* silver aluminum telluride (space group I-42d, no. 122): r2SCAN lattice thermal conductivity along the most conductive direction at 300 K (r2SCAN) 1.67 W m-1 K-1
* ordered In$_{0.5}$Al$_{0.5}$N (space group Pna2$_1$, no. 33): r2SCAN lattice thermal conductivity along the most conductive direction at 300 K (r2SCAN) 53.94 W m-1 K-1
* In2GeTe (space group I-42d): r2SCAN lattice thermal conductivity along the most conductive direction at 300 K (r2SCAN) 5.70 W m-1 K-1
* Ca3Al3N5 (space group P-1): r2SCAN lattice thermal conductivity along the most conductive direction at 300 K (r2SCAN) 6.49 W m-1 K-1
* melilite-type Ba$_2$ZnGe$_2$O$_7$: r2SCAN lattice thermal conductivity along the most conductive direction at 300 K (r2SCAN) 2.46 W m-1 K-1
* tetragonal Cu2MgSiTe4 (space group I-42m): r2SCAN lattice thermal conductivity along the most conductive direction at 300 K (r2SCAN) 6.61 W m-1 K-1
* perovskite calcium stannate: r2SCAN lattice thermal conductivity along the most conductive direction at 300 K (r2SCAN) 7.06 W m-1 K-1
* Cu2MgGeTe4 (space group I-42m): r2SCAN lattice thermal conductivity along the most conductive direction at 300 K (r2SCAN) 6.81 W m-1 K-1
* TiSn$_9$O$_{20}$ (space group C2/m, no. 12): r2SCAN lattice thermal conductivity along the most conductive direction at 300 K (r2SCAN) 28.08 W m-1 K-1
* CeHf$_3$O$_8$ (space group P1, no. 1): r2SCAN lattice thermal conductivity along the most conductive direction at 300 K (r2SCAN) 5.55 W m-1 K-1
* Sc$_3$AlO$_6$ (space group R-3, no. 148): r2SCAN lattice thermal conductivity along the most conductive direction at 300 K (r2SCAN) 18.21 W m-1 K-1
* breyite (calcium metasilicate) (space group P-1, no. 2): r2SCAN lattice thermal conductivity along the most conductive direction at 300 K (r2SCAN) 3.69 W m-1 K-1